Simulation summary

Al4PAs3 (P-4m2) by GGA-PBEsol → bulk modulus K 76 GPa
TiNb2TaC3 (R3m) by MACE-MPA-0 (machine-learned potential) (remark: doubtful: the cell is unstable against strain in DFT) → bulk modulus K 236 GPa
monoclinic Cd4K2Cs2AsP3 (Cm) by GGA-PBEsol → bulk modulus K 31 GPa
monoclinic Ni3CoLa4Ca2 (Cm) by MACE-MPA-0 (machine-learned potential) → bulk modulus K 37 GPa
rhombohedral SnCdPb2Te4 (R3m) by GGA-PBEsol → bulk modulus K 48 GPa
orthorhombic MgCa3AsSe2Cl (Immm) by GGA-PBEsol → bulk modulus K 49 GPa
tetragonal SrPbBa2O4 (P4/mmm) by LDA → bulk modulus K 102 GPa
NaBaAs (F-43m) by PET-OMat-S (machine-learned potential) → bulk modulus K 25 GPa
tetragonal Al2CuAgSe4 (I-42m) by GGA-PBEsol → bulk modulus K 68 GPa
orthorhombic GaFe2B2 (Cmmm) by MACE-MPA-0 (machine-learned potential) → bulk modulus K 180 GPa
HfTa5C6 (P-3m1) by GGA-PBEsol → bulk modulus K 328 GPa
tetragonal AlCuNi2 (P4/mmm) by GGA-PBEsol → bulk modulus K 189 GPa
tetragonal In2NbTi (P4/mmm) by GGA-PBEsol → bulk modulus K 126 GPa
tetragonal CuTiHf (I4mm) by GGA-PBEsol → bulk modulus K 133 GPa
Ga2Al2As3Sb (Cmm2) by GFN1-xTB (tight binding) → bulk modulus K 60 GPa
hexagonal TaSi2C3 (P6_3mc) by GGA-PBEsol → bulk modulus K 214 GPa
tetragonal Ag3Mg2Ca (P4/mmm) by PET-OMat-S (machine-learned potential) → bulk modulus K 51 GPa
tetragonal VNb7 (I4/mmm) by GGA-PBEsol → bulk modulus K 182 GPa
hexagonal osmium (P6_3/mmc) by GGA-PBEsol → bulk modulus K 445 GPa [lab value: bulk modulus 418 GPa (hcp)]
rhombohedral Li2KSb (R-3m) by MACE-MPA-0+D3(BJ) (machine-learned potential) → bulk modulus K 21 GPa
Mo2Mn3Si (R-3m) by SevenNet-l3i5 (machine-learned potential) → bulk modulus K 195 GPa
CsLiCdS2 (I-4m2) by GGA-PBEsol → bulk modulus K 28 GPa
monoclinic Hg3STe2 (Cc) by Stillinger-Weber (force field) → bulk modulus K 49 GPa
orthorhombic AuPd2W3Hf6 (Cmmm) by GGA-PBEsol → bulk modulus K 173 GPa
tetragonal ordered ZnSe0.5Te0.5 (I-42d) by LDA → bulk modulus K 63 GPa
tetragonal W5V3 (P4/mmm) by MACE-MPA-0 (machine-learned potential) → bulk modulus K 308 GPa
monoclinic TiLa2CaO6 (C2/m) by MACE-MPA-0 (machine-learned potential) → bulk modulus K 130 GPa
tetragonal CuRh2MgB (P4/mmm) by GGA-PBEsol → bulk modulus K 176 GPa
hexagonal Ir6WNb (P-6m2) by GGA-PBEsol → bulk modulus K 366 GPa
tetragonal GaAl2Zr (I4/mmm) by PET-OMAD-S (machine-learned potential) → bulk modulus K 100 GPa
rhombohedral CdGeIn4O8 (R3m) by GGA-PBEsol → bulk modulus K 124 GPa
rhombohedral Al2In3P3N2 (R3m) by PET-OMat-S+D3(BJ) (machine-learned potential) → bulk modulus K 85 GPa